DFT results

Cs₂K₂CdSb₂ (space group R-3m, #166) | r2SCAN+rVV10 | heat of formation -0.54 eV per atom
TiNbCu₂Ge₄ (space group P4mm, #99) | r²SCAN | heat of formation -0.32 eV per atom